Simulation summary

Ti₃MnO₈ [#186], substitutional Ta on the Ti site, sublattice concentration 1/6 by PBEsol => total spin moment m_s of the cell 7 μB, largest single-site spin moment (m_max) 3.482 μB
In₂SeS [#160], two-dimensional (2D) nanosheet, 3 ML by HSE06@PBE => computed bandgap energy 1.5 eV
In4AlGaP6 [P1] by PET-OMAD-S (machine-learned potential) => longitudinal acoustic velocity (polycrystalline average) 5.113 km/s, v_t (polycrystal) 2.759 km/s, Θ_D (elastic) 319.7 K
Cd₃Se₂S [#9] by PBEsol => average electron effective mass 0.07 m0
Al2In2AsSb3 [Cmm2] by PBEsol => excess enthalpy over a mechanical mixture of P-43m Al₄AsSb₃ and P-43m In₄AsSb₃ 7.907 meV atom⁻¹
W2SSe3 [C2/m], sheet, 2 layers by PBE+D3(BJ) => hole effective mass (harmonic mean over directions) 1.193 m0
CuS2 [Pnnm], (100) surface, 7.1 Å film by PBE => ⟨d_NN⟩ 2.143 Å, slab thickness d between the centres of the outermost atoms 6.364 Å, smallest interatomic separation 2.043 Å
AuGaAl [#166], (11-20) face, thickness t = 4.3 Å by PBEsol (remark: doubtful) => DOS within ~0.2 eV of E_F 0.467 states/eV per atom
BaSrCd₄P₄ [#12], neutral Ba interstitial, pure-element reservoirs, 30-atom supercell by SevenNet-0 (machine-learned potential) => formation energy -0.6 eV
Al₂SeS [#160], two-dimensional (2D) nanosheet, 1-layer by HSE06@PBE => computed bandgap energy 2.8 eV
CsRbBrI [#139] by PBEsol => hole effective mass (harmonic mean over directions) 1.109 m0, polycrystalline shear modulus in the Voigt-Reuss-Hill approximation 7.57 GPa, Hill-averaged Young's modulus 19.36 GPa, highest Γ-point phonon frequency of the simulation cell 81.52 cm-1, excess enthalpy over a mechanical mixture of P4/mmm Cs₂BrI and P4/mmm Rb₂BrI 6.104 meV atom⁻¹, Poisson's ratio (Voigt–Reuss–Hill average) 0.278
rock salt nickel hydride, (001) face, thickness t = 7.3 Å by LDA (remark: doubtful) => DOS within ~0.2 eV of E_F 0.502 states/eV per atom
MgNiO₂ [#12], neutral H at an interstitial site, pure-element reservoirs, 24-atom supercell by PBE (remark: doubtful) => formation energy 1.8 eV
AuHO₂ [#31] by PBE (remark: doubtful) => ΔE_f -0.3 eV per atom
fluorite-type cobalt disilicide, (111) face, thickness t = 9.2 Å by WC (remark: doubtful: it includes the strain energy of another functional's geometry) => γ_surf 1.7 J/m^2
cuprite (cuprous oxide) by HSE06 => computed smallest direct gap 1.983 eV; vs experiment: band gap = 2.0 eV (bulk)
GeBi2Te4, sheet by r2SCAN (remark: doubtful) => ionisation energy 4.7 eV
α-AuTi₃ [#221], (111) face, thickness t = 11.6 Å by r2SCAN => work function φ 4.3 eV
In₃Ga₂AlN₆ [#8], substitutional Hg on the Ga site (site 1 of 2), sublattice concentration 1/6 by HSE06 => computed widest DOS gap near the Fermi level E_F 0.554 eV, computed electronic gap between occupied and empty levels 0.216 eV, total spin moment m_s of the cell 1 μB, largest single-site spin moment (m_max) 0.325 μB
CdCl2 [P-4m2], sheet, 4 layers by PBE+D3(BJ) => computed bandgap energy 3.1 eV; vs experiment: bulk CdCl2 (phase not stated): band gap = 6.7 eV (35 K, approximate, onset of interband transition above exciton peak, reflectance)
Li₂MgZrO₄ [#119], (100) face, thickness t = 6.3 Å by r2SCAN => electron affinity χ 1.9 eV
TaNbC2 [P-6m2], (11-20) surface, 3.7 Å film by r2SCAN => DOS within ~0.2 eV of E_F 0.269 states/eV per atom
molybdenum mononitride (MoN) [#194], neutral N interstitial, 32-atom supercell by rVV10 => DOS within ~0.4 eV of E_F 0.367 states/eV per atom
rhombohedral BiAlO₃, (11-20) face, thickness t = 8.0 Å by HSE06@PBE => computed bandgap energy 3.3 eV
Sn₂SSe [#166] by PBEsol => a-axis lattice constant 4.138 Å, cell parameter along the c axis 20.20 Å
In4Ga3P6As [Cm] by PBEsol => computed widest DOS gap near the Fermi level E_F 0.736 eV, computed electronic gap between occupied and empty levels 0.736 eV
2H-silicon carbide [#186], (10-10) face, 21.4 Å film with H-terminated surfaces by HSE06@PBE => computed bandgap energy 3.4 eV; vs experiment: bulk SiC (2H, P63mc): band gap = 3.2 eV
AlVC2 [R3m], neutral H interstitial, 28-atom cell, from the pure elements by PBE (remark: doubtful: it includes the strain energy of another functional's geometry) => formation energy 0.3 eV
Ga₅P₃NAs [#8] by PBE+D3(BJ) (remark: doubtful: the gap is so narrow that the bands may be inverted) => average electron effective mass 0.05 m0
Au₄Ag [#166], (10-11) face, thickness t = 10.1 Å by PBE => DOS within ~0.2 eV of E_F 0.281 states/eV per atom
Ga2TeSe [P3m1], Bi substituting for Te (site 2 of 2), 1 in 8 by PBE+D3(BJ) => a-axis lattice constant 3.926 Å, cell parameter along the c axis 16.26 Å, avg. dopant–NN distance (3 neighbors) 2.745 Å, change in average atomic volume -0.362 %
Al₃Ga₂AsSb₄ [#8] by r2SCAN => ΔE_f -0.3 eV per atom